Computed values

vanadium(II) oxide (space group No. 221)
functional: r2SCAN
G: 157 GPa
E: 388 GPa

InAu8Y (space group No. 6)
functional: PBE
G: 18.2 GPa
E: 52 GPa